Compound  Space group  Case  Theory  Remark  Result
ZrBr2I2  P-1  neutral Br vacancy, 30-atom cell  rVV10  doubtful: it relaxed to a cell whose proportions differ from the given one's by over 8%  total spin moment ms of the cell 1 μB; largest local spin magnetic moment μ_spin 0.295 μB
orthorhombic indium(II) sulfide  -  Pd dopant on an In site (PdIn), 1 out of 16  DFT-PBEsol  doubtful  total spin moment ms of the cell 0.095 μB; largest local spin magnetic moment μ_spin 0.033 μB
In3SbS6  P21/m  Si dopant on a Sb site (SiSb), 1 out of 4  MGGAC  -  total spin moment ms of the cell 1.011 μB; largest local spin magnetic moment μ_spin 0.298 μB
Mg2Ga3AlO8  C2/m  neutral missing Mg atom (VMg), 28-atom supercell  DFT-r2SCAN  -  total spin moment ms of the cell 2 μB; largest local spin magnetic moment μ_spin 0.402 μB
Cu2ZnSnS4  I-42m  Be substituting for Sn, 1 in 4  sX-LDA  doubtful  total spin moment ms of the cell 1.998 μB
ZrMn6GaSn5  P-6m2  neutral missing Sn atom (VSn) (site 1 of 4), 39-atom supercell  DFT-r2SCAN  doubtful  total spin moment ms of the cell 61.98 μB
lithium nickel phosphate  Cmcm  Ge dopant on a P site (GeP), 1 out of 6  DFT-r2SCAN  doubtful: two programs disagree under PBEsol  total spin moment ms of the cell 12.96 μB
Na3VBr6  C2  neutral missing Na atom (Va(Na)) (site 2 of 3), 30-atom supercell  HLE17  -  total spin moment ms of the cell 5 μB; largest local spin magnetic moment μ_spin 1.956 μB
geikielite (magnesium titanium trioxide)  -  Cd dopant on a Ti site (CdTi), with 7.14% cadmium  DFT-r2SCAN  -  total spin moment ms of the cell 2 μB; largest local spin magnetic moment μ_spin 0.355 μB
CdIn2GeN4  I-42m  neutral missing Cd atom (VCd), 32-atom supercell  DFT-r2SCAN  -  total spin moment ms of the cell 2 μB; largest local spin magnetic moment μ_spin 0.374 μB
lead diselenide  I4/mcm  vanadium dopant on a Pb site, with 25% vanadium  rSCAN  doubtful: the moment doesn't fit the electron count, so bands are partly filled on this k-mesh  total spin moment ms of the cell 2.8 μB; largest local spin magnetic moment μ_spin 2.400 μB
chalcopyrite magnesium germanium diphosphide  -  Nb dopant on a Ge site (NbGe), 1 out of 8  DFT (LDA)  -  total spin moment ms of the cell 0.988 μB; largest local spin magnetic moment μ_spin 0.589 μB
ZrSn3S8  P-3m1  P substituting for S (site 4 of 4), 1 in 24  TASK  -  total spin moment ms of the cell 1 μB; largest local spin magnetic moment μ_spin 0.294 μB
BeAg2GeSe4  I-4  Br dopant on a Se site (BrSe), 1 out of 16  PBEsol+D3(BJ)  -  total spin moment ms of the cell 0.923 μB; largest local spin magnetic moment μ_spin 0.125 μB
FeGaAl  I4mm  neutral Al-on-Fe antisite, 27-atom cell  mBEEF  doubtful  total spin moment ms of the cell 0.101 μB; largest local spin magnetic moment μ_spin 1.150 μB
Ga3AlN4  I-42m  neutral missing Ga atom (VGa) (site 2 of 2), 32-atom supercell  PBEsol+D3(BJ)  doubtful: the moment doesn't fit the electron count, so bands are partly filled on this k-mesh  total spin moment ms of the cell 0.875 μB; largest local spin magnetic moment μ_spin 0.079 μB
NaLi2Sb  Fm-3m  neutral Li-on-Sb antisite (LiSb), 32-atom supercell  DFT-r2SCAN  doubtful  total spin moment ms of the cell 2 μB; largest local spin magnetic moment μ_spin 0.320 μB
Ba7Sb4O  C2/m  neutral missing Sb atom (VSb) (7-fold site), 36-atom supercell  DFT-PBEsol  doubtful  total spin moment ms of the cell 0.000 μB; largest local spin magnetic moment μ_spin 0.000 μB
CaSc2MoO6  R3  neutral Ca-on-Sc antisite (site 1 of 2), 40-atom cell  DFT-PBEsol  -  total spin moment ms of the cell 7 μB; largest local spin magnetic moment μ_spin 1.031 μB
ZnMoO4  P2/c  Re substituting for Zn, 1 in 4  DFT-r2SCAN  -  total spin moment ms of the cell 1 μB
SrLa2P2N6  P-1  neutral missing N atom (VN) (site 3 of 3), 33-atom supercell  DFT-PBEsol  -  total spin moment ms of the cell 1 μB; largest local spin magnetic moment μ_spin 0.114 μB
Al7P6As  R3m  neutral missing P atom (VP) (site 5 of 6), 56-atom supercell  DFT-r2SCAN  doubtful: the moment doesn't fit the electron count, so bands are partly filled on this k-mesh  total spin moment ms of the cell 0.778 μB; largest local spin magnetic moment μ_spin 0.074 μB
columbite titanium(IV) oxide  -  Co dopant on a Ti site (CoTi), with 25% cobalt  optPBE-vdW  -  total spin moment ms of the cell 1 μB; largest local spin magnetic moment μ_spin 0.580 μB
Hg2NiTeO6  R-3  Cd dopant on a Hg site (CdHg), 1 out of 8  r²SCAN+rVV10  not the ground state  total spin moment ms of the cell 8 μB; largest local spin magnetic moment μ_spin 1.700 μB